| Crystal | Space group | Functional | Enthalpy of mixing ΔH_mix from the P4/mmm end members FePt and FeNi [meV/atom] |
|---|---|---|---|
| Fe2NiPt | P4/mmm | MACE-MPA-0 (machine-learned potential) | -11.77 |